cesium calcium phosphate (CsCaPO4) (space group P6_3); r2SCAN+rVV10; total magnetic moment per atom 0.00 Bohr magnetons per atom
InPt2Sr2 (001) surface (space group Immm); PBE; surface energy σ 0.58 J/m^2
Si: silicon with 2 B added and 3 Si removed, in charge state −1, structure 2e9eec; PBEsol; total energy change from the initial state -0.41 eV
InAlS3 (space group I41/amd); r²SCAN; shear elastic modulus 31 GPa; modulus of elasticity 79 GPa